Simulation summary

rev-vdW-DF2 predicts that the band of the O-H stretch of OH bonded to Si and Sn (one mode per cell) at the reacting site before the step Sn-O-H* + HfCl4 → Sn-O-HfCl3* + HCl (earlier: SnCl4 binds at O-H and loses Cl as HCl, then H2O replaces the grafted group's Cl with OH, releasing HCl (three times)) on (101) surface of α-cristobalite SiO2 with 4.9 Q³ silanols/nm² (simulation cell of 1.6 nm²) has a mean length of the stretching bonds of 0.979 Å.